hafnium tin oxide (HfSnO4) (space group Cmmm, No. 65) by DFT (LDA) → theoretical VBM–CBM gap 2.4 eV
HfSSe (space group P2/m, No. 10), atomically thin sheet, 1 monolayer by r2SCAN+D3(BJ) → theoretical VBM–CBM gap 1.0 eV